r2SCAN gives FePt6Cu [P4/mmm, No. 123] a DOS at EF with SOC of 0.83 per eV per atom and a cohesive energy Ec including the spin-orbit interaction of 5.13 eV atom⁻¹.
r2SCAN predicts that SrPtGa6 [P4/mmm, No. 123] has a Bader volume averaged over Sr sites of 19.0 Å³, a Bader volume averaged over Pt sites of 23.7 Å³ and a Bader volume averaged over Ga sites of 18.8 Å³.
r2SCAN+rVV10 predicts that C6H8MnO4S2 [P21212, No. 18] has a Weiss temperature θW of -14 K.
r2SCAN gives TaRhPd [I4mm] a reflection dip wavelength λ_dip of 610 nm and a R at the reflectance dip of 43 %.
r2SCAN gives kyawthuite (bismuth antimonate) a pressure coefficient of the band gap dE_g/dP of 12.8 meV/GPa, a calculated V(dE_g/dV) of -1.53 eV, a calculated rate of change of the minimum vertical gap with the natural logarithm of volume of -1.52 eV and a K of 119 GPa.
HSE06 predicts that YNiBi [P63mc] has a calculated electronic band gap Eg with SOC included of 0.00 eV.
r2SCAN predicts that Sr2Pt2Al3 [C2/m, No. 12] has a volume per atom of 22.2 Å3/atom.
r2SCAN+rVV10 gives InI [Cmcm] an elastic constant C44 of 9.9 GPa, an elastic constant C55 of 21.8 GPa and an elastic constant C66 of 10.8 GPa.
r2SCAN gives MoMnRh6 [P4/mmm, No. 123] a logarithmic derivative of the magnetic moment with respect to volume of 0.54 and a K of 254 GPa.
r2SCAN+rVV10 predicts that C8H24Cl2N2O [C2/c, No. 15] has a splitting of the top two valence bands of 0.00 eV.
HSE06 predicts that Zn2I3Br [Pmm2] has a calculated min. direct gap of 3.32 eV, a calculated electronic band gap Eg with SOC included of 3.04 eV and a calculated direct band gap with SOC of 3.04 eV.
r2SCAN+rVV10 gives MgN2I2 [C2/m, No. 12] a calculated band gap of 4.11 eV.
r2SCAN+rVV10 gives C7H12Cl3CuNO [P-1, No. 2] a calculated min. direct gap of 1.56 eV.
r2SCAN gives Cu3GeO2(PO4)2 [P21/m, No. 11] an elastic constant C44 of 45.0 GPa, an elastic constant C55 of 68.5 GPa, an elastic constant C66 of 54.6 GPa, an elastic constant C15 of 34.3 GPa, an elastic constant C25 of 33.6 GPa and an elastic constant C35 of 42.1 GPa.
r2SCAN gives LaRhIn [P-62m] (remark: metallic, and in good metals electrons carry most of the heat) a Wiedemann–Franz electronic thermal conductivity at 300 K of 7.7 W/(m·K), a bulk/shear modulus ratio of 3.60, a speed of sound (longitudinal) of 3.82 km s⁻¹, a shear sound velocity of 1.72 km s⁻¹, a vm of 1.94 km s⁻¹, a ΘD of 203 K and a minimum lattice thermal conductivity of 0.50 W/(m·K).
HSE06 gives BaRuO3 [P3m1] a calculated min. direct gap of 1.68 eV.